r2SCAN gives Mg2ZnMoO6 (R3, No. 146) an energy separation between the two highest valence bands of 0.00 eV. r2SCAN predicts that Rb2CuAuH6 (I4/mmm, No. 139) has an energy separation between the two highest valence bands of 0.87 eV. r2SCAN gives LuCuOS (P4/nmm, No. 129) an energy separation between the two highest valence bands of 0.00 eV. r2SCAN predicts that CsKMoO4 (P2_1/m, No. 11) has an energy separation between the two highest valence bands of 0.00 eV. r2SCAN predicts that YSiBO5 (P3121) has an energy separation between the two highest valence bands of 0.96 eV. r2SCAN predicts that Cs2KTmF6 (Fm-3m) has an energy separation between the two highest valence bands of 0.00 eV. r2SCAN+rVV10 gives Li2MgHgI6 (R3, No. 146) an energy separation between the two highest valence bands of 0.02 eV. r2SCAN gives TlSbB2O6 (Cc) an energy separation between the two highest valence bands of 0.09 eV.